Computed values

VCo2Zn in P4/mmm was studied in r2SCAN meta-GGA, where its vanadium electric field gradient (V_zz) equals 1.96 ×10²¹ V/m², its EFG asymmetry parameter η at the V site equals 0.15, its abs(C_Q) for V equals 2.46 MHz, its position of the highest-frequency peak in the vanadium NQR spectrum equals 0.527 MHz, its cobalt electric field gradient (V_zz) equals -2.81 ×10²¹ V/m² and its EFG asymmetry parameter η at the Co site equals 0.74.

Within r2SCAN meta-GGA, DyNiSb2 in P4/nmm is found to have a nickel electric field gradient (V_zz) of 1.13 ×10²¹ V/m², an EFG asymmetry parameter η at the Ni site of 0.00, an abs(C_Q) for Ni of 4.44 MHz and a position of the highest-frequency peak in the nickel NQR spectrum of 2.22 MHz.

Within r2SCAN meta-GGA, La2Ni3RuGa4 in P-4m2 is found to have a lanthanum electric field gradient (V_zz) of 0.69 ×10²¹ V/m², an EFG asymmetry parameter η at the La site of 0.60, an abs(C_Q) for La of 3.42 MHz, a position of the highest-frequency peak in the lanthanum NQR spectrum of 0.706 MHz, a ruthenium electric field gradient (V_zz) of 6.63 ×10²¹ V/m² and an EFG asymmetry parameter η at the Ru site of 0.00.

Within r²SCAN+rVV10, ordered K1.5Li0.5HfTe3 in C2/m is found to have a lithium electric field gradient (V_zz) of -0.012 ×10²¹ V/m², an EFG asymmetry parameter η at the Li site of 0.40, an abs(C_Q) for Li of 0.012 MHz, a position of the highest-frequency peak in the lithium NQR spectrum of 0.006 MHz, a hafnium electric field gradient (V_zz) of -1.41 ×10²¹ V/m² and an EFG asymmetry parameter η at the Hf site of 0.20.

Within r²SCAN+U+rVV10, Cs2LiVCl6 in P-3m1 is found to have a chlorine electric field gradient (V_zz) of 8.53 ×10²¹ V/m², an EFG asymmetry parameter η at the Cl site of 0.46, an abs(C_Q) for Cl of 16.9 MHz and a position of the highest-frequency peak in the chlorine NQR spectrum of 8.72 MHz.

Within r²SCAN+rVV10, C8H24Cl2N2Si4 in P2_1/c is found to have a nitrogen electric field gradient (V_zz) of -3.69 ×10²¹ V/m², an EFG asymmetry parameter η at the N site of 0.01, an abs(C_Q) for N of 1.82 MHz, a position of the highest-frequency peak in the nitrogen NQR spectrum of 1.37 MHz, a chlorine electric field gradient (V_zz) of 16.1 ×10²¹ V/m² and an EFG asymmetry parameter η at the Cl site of 0.01.

BaSrNiO4 in I4mm was studied in r²SCAN+U, where its barium electric field gradient (V_zz) equals 1.14 ×10²¹ V/m², its EFG asymmetry parameter η at the Ba site equals 0.00, its abs(C_Q) for Ba equals 6.53 MHz, its position of the highest-frequency peak in the barium NQR spectrum equals 3.26 MHz, its strontium electric field gradient (V_zz) equals 0.79 ×10²¹ V/m² and its EFG asymmetry parameter η at the Sr site equals 0.00.

Within r²SCAN+rVV10, Tl5Te2At in I4/mcm is found to have a tellurium electric field gradient (V_zz) of 5.59 ×10²¹ V/m², an EFG asymmetry parameter η at the Te site of 0.09, an astatine electric field gradient (V_zz) of 10.7 ×10²¹ V/m² and an EFG asymmetry parameter η at the At site of 0.00.

Within r2SCAN meta-GGA, PbCu2GeS4 in I-42m is found to have a lead electric field gradient (V_zz) of 24.7 ×10²¹ V/m², an EFG asymmetry parameter η at the Pb site of 0.00, a copper electric field gradient (V_zz) of 3.41 ×10²¹ V/m², an EFG asymmetry parameter η at the Cu site of 0.00, an abs(C_Q) for Cu of 18.1 MHz and a position of the highest-frequency peak in the copper NQR spectrum of 9.07 MHz.

Within r2SCAN meta-GGA, Na2Cu2ZrSe4 in C2/m is found to have a sodium electric field gradient (V_zz) of 0.35 ×10²¹ V/m², an EFG asymmetry parameter η at the Na site of 0.93, an abs(C_Q) for Na of 0.868 MHz, a position of the highest-frequency peak in the sodium NQR spectrum of 0.493 MHz, a copper electric field gradient (V_zz) of 1.56 ×10²¹ V/m² and an EFG asymmetry parameter η at the Cu site of 0.43.

KBa2Ta3O10 in P4/mmm was studied in r2SCAN meta-GGA, where its potassium electric field gradient (V_zz) equals 0.88 ×10²¹ V/m², its EFG asymmetry parameter η at the K site equals 0.00, its abs(C_Q) for K equals 1.29 MHz, its position of the highest-frequency peak in the potassium NQR spectrum equals 0.644 MHz, its barium electric field gradient (V_zz) equals 3.27 ×10²¹ V/m² and its EFG asymmetry parameter η at the Ba site equals 0.00.

Within r²SCAN+rVV10, CuAuAl2Te4 in I-4 is found to have a copper electric field gradient (V_zz) of 0.80 ×10²¹ V/m², an EFG asymmetry parameter η at the Cu site of 0.00, an abs(C_Q) for Cu of 4.26 MHz, a position of the highest-frequency peak in the copper NQR spectrum of 2.13 MHz, a tellurium electric field gradient (V_zz) of -15.4 ×10²¹ V/m² and an EFG asymmetry parameter η at the Te site of 0.79.